formula & system & functional & calculated widest DOS gap near the Fermi level EF [eV] & calculated occupied-unoccupied gap [eV] \\
\hline
magnesium aluminium oxide spinel & neutral missing aluminum atom (v_Al), 28-atom simulation cell & DFT (r2SCAN) & 4.712 & 0.000 \\